[r²SCAN] one additional H atom incorporated in an amorphous Ru70Ta30 matrix, mean across simulation cells, at the energetically most favorable site (remark: a learned potential made the glass): H–host nearest-neighbor distance = 1.83 Å, CN(H) = 5